Simulation summary

Q: What does r2SCAN+rVV10 give for the CsCl-type RuAl(110) / one sheet of h-BN / CsCl-type RuAl(110) junction (listed from the bottom up, matched at 5:12:5 surface cells, strained by up to 1.4%, each crystal's close-packed rows turned from the last one's by 5° then 5°, taking the sheet's zigzag rows) (remark: the same calculation in r2SCAN missed its lab check; an idealized interface; a layer is distorted or partly rebuilt; it has moments that may be an artifact)?
A: The work of adhesion (between the h-BN and the upper RuAl) is 0.86 J/m².

Q: What does binary-encounter-Bethe (BEB) theory on Hartree-Fock orbitals with an ωB97M-V threshold give for gaseous CH2NMe2 (name: dimethylaminomethyl radical)?
A: The maximum of the total ionization cross section σ_ion(E) for electron collisions is 10.5 Å².

Q: What does r2SCAN+rVV10//rev-vdW-DF2 give for C2 adsorbed on Al/Ir-terminated IrAl(110) (remark: the same calculation in rev-vdW-DF2 missed its lab check)?
A: The energy of formation from CH4(g) and H2(g) is 3.70 eV.

Task: estimate the HSE06 on r2SCAN+rVV10 geometries result for zinc blende Al0.83Sc0.17N with La on 4.17% of the cation sites (stress-free, one quasi-random Al38Sc8La2N48 cell) (remark: not checked against measurements).
Answer: highest occupied level relative to that of the wurtzite phase, aligned at the anions -0.07 eV and CBM relative to wurtzite CBM (aligned at the anions) -0.75 eV

Q: What does HSE06 ΔSCF on r2SCAN geometries give for an O atom (neighbours Zn at 2.00 Å (which has 4 O), In at 2.11 Å (5 O), In at 2.19 Å (5 O), In at 2.40 Å (6 O); 3.39 Å from the defect) at an O vacancy holding one H (charge +1; as H on metal; the missing O was bonded to 4 In and 1 Zn; nearest metals Zn at 1.9 Å, In at 2.4 Å, In at 2.6 Å, In at 2.8 Å and In at 2.8 Å) in indium zinc oxide (amorphous, 5 In per 1 Zn) (remark: not checked against measurements; a learned potential made the glass; without the cell's charged background, about 0.2 eV higher per unit of positive charge)?
A: The ΔEB(O 1s) with respect to the pristine-film O average is 0.29 eV.

Q: What does DD-RSH-CAM give for In on Hf's site in HfZrO4 (P-1) (an ordered alloy)?
A: The In–O nearest-neighbour bond length for charge -1 is 2.10 angstrom and the displacement of In from the lattice site in charge state -1 is 0.05 angstrom.

Task: estimate the optB88-vdW//rev-vdW-DF2 result for the reaction Si3H8* + I* → SiH3SiH2SiH2* + HI* on Si-terminated NbSi2(10-12) (remark: the same calculation in rev-vdW-DF2 missed its lab check; no saddle was found on the path).
Answer: barrier along the proposed path, relative to the separately adsorbed reactants 1.24 eV

Task: estimate the HISS result for interstitial hydrogen in amorphous indium gallium oxide (In:Ga = 3:1) (electron chemical potential at the CBM, ½H2 as the reservoir) (remark: a learned potential made the glass; not checked against measurements).
Answer: standard deviation of the site-dependent formation energy for the charge state q = +1 0.24 eV

Task: estimate the PBE0-D3(BJ)//ωB97X-D3(BJ) result for dissociative electron capture by gaseous SiHFClBr to give SiHFCl⁻ and atomic bromine (remark: not checked against measurements).
Answer: thermochemical reaction threshold ΔE(0 K) 2.07 eV

Task: estimate the r2SCAN+rVV10//rev-vdW-DF2 result for the reaction AlCpI2* → AlI2* + (Cp)* on Al-terminated γ-TiAl(110) (remark: the same calculation in rev-vdW-DF2 missed its lab check; no saddle was found on the path; the slab's lower magnetic state isn't used).
Answer: maximum energy along the proposed reaction path, relative to the adsorbed reactant 0.86 eV and peak energy of the proposed reaction pathway with respect to the gaseous reactant -1.02 eV

Task: estimate the a collision-limit estimate on ωB97M-V//PBE0-D3(BJ) result for the gas-phase reaction ScCl3(NMe3) → ScCl3 + NMe3 (remark: not checked against measurements).
Answer: upper-bound log10 k(p→∞) at 200 °C, with k in s⁻¹ -1.0, upper-bound log10 k(p→∞) at 300 °C, with k in s⁻¹ 2.4 and upper-bound log10 k(p→∞) at 400 °C, with k in s⁻¹ 4.7

Q: What does a collision-limit estimate on ωB97M(2)//PBE0-D3(BJ) with Lindemann falloff give for the gas-phase reaction PH3 → PH2 + H (remark: not checked against measurements)?
A: The log k upper limit (base 10, k in s⁻¹) at 300 °C and 100 Pa N2 is -20.2.

Task: estimate the r2SCAN ΔSCF on r2SCAN+rVV10 geometries result for a Br atom (bonded to Hf, and to 2 Mo of the surface; one of 2 alike) of intact adsorbed HfBr4 on Mo(110), with half a layer of O in threefold hollows (2×1) (coverage 0.89 per nm²) (remark: not checked against measurements; partly dissociated, with a bond stretched by over 18%).
Answer: Br 3d5/2 binding energy plus the adsorbate-free surface's work function minus the 3d5/2 binding energy of Br bonded to Hf in gaseous HfBr4 -2.13 eV, initial-state contribution to the Br 3d5/2 core-level shift relative to Br bonded to Hf in gas-phase HfBr4, with the work function of the adsorbate-free surface added 0.38 eV and final-state relaxation contribution to the Br 3d5/2 chemical shift from bromine bonded to hafnium in the free HfBr4 molecule, vacuum-referenced by adding the adsorbate-free surface's work function -2.51 eV

Task: estimate the r2SCAN+rVV10 result for wurtzite AlN with 16.7% La on the cation sublattice, the La atoms filling neighboring basal planes in turn (Al40La8N48 cell at its equilibrium lattice parameters) (remark: not checked against measurements).
Answer: cell parameter a 3.222 angstrom and c lattice parameter 5.289 angstrom

Q: What does transition-state theory on r2SCAN+rVV10 give for the reaction Mo(CO)6 → Mo(CO)5* + CO at a full inhibitor layer of bis(dimethylamino)dimethylsilane (bound by SiMe2(NMe2)2 + H* → SiC4H12N* + C2H7N; 1.8 per nm²), less one molecule per cell, on amorphous Al2O3 with 7.2 OH per 100 Å² of surface (1.11 nm² supercell, gas pressure 10 Pa) (remark: not checked against measurements; an unconfirmed saddle; one patch of a glass that a learned potential made; the slab has a lower form; with estimated vibrations)?
A: The Arrhenius activation energy referenced to the adsorbed state at 250 °C is 1.06 eV, the log10 of the frequency factor for reaction of the adsorbed molecule in s⁻¹ at 250 °C is 12.1, the log10 of the surface reaction rate constant relative to the adsorbed state, k in s⁻¹, T = 250 °C is 1.8, the log10 of the back-reaction rate constant in s⁻¹ at 250 °C is 6.0 and the log10 of the reactive uptake coefficient at 250 °C is -8.1.

Task: estimate the r2SCAN+rVV10 result for the reaction O-H* + SiMe3(NHSiMe3) → O-SiMe3* + SiMe3(NH2) (first ligand exchange) on hydroxylated α-cristobalite SiO2(101) with 4.9 single silanols per nm² (1.63 nm² supercell).
Answer: ΔE_ZPE of the intrinsic activation barrier (adsorbed state → TS) 0.05 eV, ΔE_ZPE of the TS with respect to the separated reactants 0.09 eV, zero-point correction to E_ads before reaction 0.04 eV and change in zero-point energy from the separated reactants to the separated products 0.03 eV